First-principles data

| Crystal | Symmetry | Method | Formation energy from the elements [eV atom⁻¹] |
|---|---|---|---|
| monoclinic lanthanum orthovanadate (LaVO$_{4}$) | #14 | LAK | -3.33 |